DFT results

Within r2SCAN meta-GGA, monoclinic La₆CO₂N₃ [C2/m] is found to have a permittivity at 633 nm (ε1) of 3.6 and a permittivity at 633 nm (ε2) of 2.7.
Within r2SCAN meta-GGA, tetragonal Ca₂Pd₃AgGe₄ [P4̄m2] is found to have a unscreened plasma energy of free electrons of 5.26 eV, a least unscreened plasma energy over polarisations of 3.87 eV, a lowest plasmon of 12.94 eV, a plasmonic quality −ε1/ε2 at 633 nm of 1.3, a sunlight absorbed by an opaque piece of 30 % and a daylight through a 10 nm film of 43 %.